PBEsol on HSE06 geometries gives Cu on the Y site in cubic yttria (charge -1, spin 1/2, on the Y site with 6 O at a mean 2.28 Å, about C1 symmetry, nucleus: Y with 6 O at 2.24 to 2.33 Å, 3.57 Å from the atom with the most spin) (remark: hardly checked against measurements for such a metal; the isotropic part lacks core polarization) an isotropic ⁸⁹Y hyperfine coupling a of -1.64 MHz and an axial ⁸⁹Y hyperfine coupling b (A∥ = a + 2b) of -0.33 MHz. rev-vdW-DF2 predicts that Ir(CH2CHCH2)3* dissociation to Ir(CH2CHCH2)2(CH2CCH2)* + H* on NH/Ir(111) with 3.7 NH species/nm² (slab area 1.61 × 10⁻¹⁴ cm² per cell) (remark: counts from the reactant's rearranged layer; the top may be too high, as its layer is in a higher form than the reactant's; the search may have missed a lower arrangement of the layer; the barrier may be too low, as DFT didn't follow the whole path) has a C-H distance in the transition state (breaking bond) of 1.38 Å, a magnitude of the transition state's imaginary frequency (rigid slab) of 47 cm-1, a net Bader charge on the adsorbate in the transition state of -0.11 e and a zero-point correction to the forward barrier of -0.10 eV.